With optB88-vdW, we obtain for Ni2Pt2GeSi3 (space group Pm) (+1.6% biaxial strain in the (001) plane, other dimensions held) a density of states within about 0.2 eV of the Fermi level of 0.245 states/eV per atom.